{"formula": "Na2CuP", "sg": "Cmcm, no. 63", "xc": "r2SCAN+rVV10", "theoretical band gap [eV]": 0.79}
{"formula": "Cs2FeO3", "sg": "C2/c, no. 15", "xc": "r2SCAN+U", "theoretical band gap [eV]": 0.88}